First-principles data

When Sn$_2$ZnSe$_3$ [I4/mmm, #139] (using the CdSn$_2$Se$_3$ cell parameters) is calculated with GGA-PBEsol, the density of states within about 0.2 eV of the Fermi energy is 0.135 states/eV per atom.

When YAu2Zn5 [Immm] (-1.5% biaxial strain in the (001) plane) is calculated with GGA-PBEsol, the density of states within about 0.2 eV of the Fermi energy is 0.347 states/eV per atom, the strain energy is 3.141 meV per atom and the mean in-plane stress (negative in compression) is -1.731 GPa.

When Fe5Ge [P-3m1] (+1% biaxial strain in the (11-20) plane) is calculated with GGA-PBEsol, the density of states within about 0.2 eV of the Fermi energy is 0.839 states/eV per atom, the degree of spin polarisation around E$_F$ is -20.80 %, the maximum atom-resolved spin moment is 2.382 μB and the mean in-plane stress (negative in compression) is 3.555 GPa.

We ran HSE06 on AuTiB [P$\bar{3}$m1, #164] and found that its density of states within about 0.2 eV of the Fermi energy is 0.265 states/eV per atom.

When Mo2SnC [R3m] is calculated with BLYP, the density of states within about 0.2 eV of the Fermi energy is 0.702 states/eV per atom and the mean Fermi velocity ⟨v$_F$⟩ is 3.967 10⁵ m/s.

We ran r²SCAN on CoCa$_8$ [Fm$\bar{3}$m, #225] (+1.5% axial strain along [110] at fixed cross-section) (remark: doubtful) and found that its density of states within about 0.2 eV of the Fermi energy is 0.756 states/eV per atom.

We ran GGA-PBEsol on Ti$_4$CN$_3$ [Cmmm, #65] (under uniaxial strain of +1.6% in the [010] direction) and found that its density of states within about 0.2 eV of the Fermi energy is 0.365 states/eV per atom, its strain energy is 3.829 meV per atom and its applied uniaxial stress (σ > 0 for tension) is 8.303 GPa.

When Co$_3$Ru$_4$Mo [Cmm2, #35] (1.5 GPa) is calculated with GGA-PBEsol, the density of states within about 0.2 eV of the Fermi energy is 1.142 states/eV per atom, the degree of spin polarisation around E$_F$ is 4.15 % and the maximum atom-resolved spin moment is 0.557 μB.

When IrCd$_2$O$_4$ [P2/m, #10] (using the Mn$_2$IrO$_4$ cell parameters) is calculated with SCAN+rVV10, the density of states within about 0.2 eV of the Fermi energy is 0.687 states/eV per atom and the maximum atom-resolved spin moment is 0.001 μB.

We ran HSE06 on Nb2Au [C2/m] and found that its density of states within about 0.2 eV of the Fermi energy is 0.692 states/eV per atom.

When GaPt$_6$Sc [P4/mmm, #123] is calculated with SCAN+rVV10, the density of states within about 0.2 eV of the Fermi energy is 0.580 states/eV per atom.

We ran TM on FeTa$_6$P$_2$ [P$\bar{6}$2m, #189] and found that its density of states within about 0.2 eV of the Fermi energy is 0.700 states/eV per atom.

When W$_5$Ta$_2$Cu [Pm, #6] (using the TiTa$_2$W$_5$ cell parameters) is calculated with GGA-PBEsol, the density of states within about 0.2 eV of the Fermi energy is 0.557 states/eV per atom.

When Cu$_2$AgNi$_2$ [I4mm, #107] is calculated with GGA-PBEsol, the density of states within about 0.2 eV of the Fermi energy is 0.984 states/eV per atom, the degree of spin polarisation around E$_F$ is -56.50 % and the maximum atom-resolved spin moment is 0.407 μB.

When In$_4$PdPt [P4/mmm, #123] (using the PtPdSn$_4$ cell parameters) is calculated with TM, the density of states within about 0.2 eV of the Fermi energy is 0.413 states/eV per atom.

When BaTlO3 [Pm-3m] is calculated with LDA, the density of states within about 0.2 eV of the Fermi energy is 0.493 states/eV per atom.